PBE0 gives rhombohedral Sr2SnI6 (No. 166) a calculated smallest direct gap of 3.455 eV. DFT-LDA predicts that trigonal ScGe2SbTe5 (No. 156) (+2% biaxial (0001) strain at constant perpendicular cell length) has a calculated smallest direct gap of 0.455 eV. HSE06 hybrid DFT gives rhombohedral Na2SrBe2F8 (No. 166) (applied [11-20]–[1-100] shear of +2.4%) a calculated smallest direct gap of 9.521 eV, an energy relative to the unstrained cell of -3.947 meV/atom and a shear stress of 0.362 GPa. DFT (PBEsol) predicts that tetragonal YbZnSbF (No. 129) (remark: 4f levels left out) has a calculated smallest direct gap of 0.317 eV.